DFT results

orthorhombic VTi2WO8 (space group C222, #21), +3.6% uniaxial strain along [010], other dimensions held | PBEsol | mean nearest-neighbour distance: 1.932 Å | smallest first-neighbour distance of vanadium: 1.991 Å | longest V–neighbour distance in the first coordination sphere: 2.004 Å
tetragonal SnTiPb2O6 (space group I4mm, #107), -1.5% biaxial strain in the (001) plane, other dimensions held | PBEsol | mean nearest-neighbour distance: 2.061 Å | smallest first-neighbour distance of oxygen: 1.874 Å | longest O–neighbour distance in the first coordination sphere: 2.065 Å
Ga2In2SSe3, two-dimensional (2D) nanosheet, -0.75% biaxial strain in its plane | PBEsol | mean nearest-neighbour distance: 2.451 Å | out-of-plane distance between the outermost atoms: 5.194 Å | smallest first-neighbour distance of indium: 2.549 Å | longest In–neighbour distance in the first coordination sphere: 2.641 Å
orthorhombic SnGeO4 (space group Pmn2_1, #31), -3% biaxial strain in the (010) plane, other dimensions held | PBE | mean nearest-neighbour distance: 1.931 Å | smallest first-neighbour distance of oxygen: 1.882 Å | longest O–neighbour distance in the first coordination sphere: 2.064 Å
tetragonal Ga4Sb3Bi (space group P-4m2, #115), on the lattice of Ga4As3Bi | PBE | mean nearest-neighbour distance: 2.558 Å | mean distance d_avg of the 4 nearest atoms from the Sb site: 2.552 Å
orthorhombic FeMoB2 (space group Pmc2_1, #26), +2% biaxial strain in the (100) plane, other dimensions held | PBEsol | mean nearest-neighbour distance: 2.004 Å | smallest first-neighbour distance of molybdenum: 2.279 Å | longest Mo–neighbour distance in the first coordination sphere: 2.374 Å
orthorhombic tellurium tetrafluoride (space group P2_12_12_1, #19), +4.5% shear strain between [001] and [010] | PBE+D3(BJ) | mean nearest-neighbour distance: 1.961 Å | smallest first-neighbour distance of tellurium: 1.882 Å | longest Te–neighbour distance in the first coordination sphere: 2.221 Å
SiSe2 (space group Ibam), +1.5% biaxial strain in the (100) plane, other dimensions held | PBE+D3(BJ) | mean nearest-neighbour distance: 2.302 Å | smallest first-neighbour distance of silicon: 2.302 Å | longest Si–neighbour distance in the first coordination sphere: 2.302 Å